DFT results

compound; space group; case; method; result
LiNbO3-type lithium tantalate; -; +3% [0001] uniaxial strain, lateral dimensions fixed; DFT-PBEsol; "energy relative to the unstrained cell 7.746 meV/atom; uniaxial stress, positive in tension 7.739 GPa"
Li3AgCl4; R3m; +1% biaxial strain in the (0001) plane; DFT-PBEsol; "energy relative to the unstrained cell 0.453 meV/atom; mean in-plane stress, positive in tension 0.338 GPa"
Li2TiN2; P-3m1; under uniaxial strain of +2.4% in the [1-100] direction; LDA+U; "energy relative to the unstrained cell 5.403 meV/atom; uniaxial stress, positive in tension 8.417 GPa"
Rb5AuI4; I4/mmm; (001) plane strained biaxially by +1.5%, remaining dimensions unchanged; DFT-r2SCAN; "energy relative to the unstrained cell 1.968 meV/atom; mean in-plane stress, positive in tension 0.407 GPa"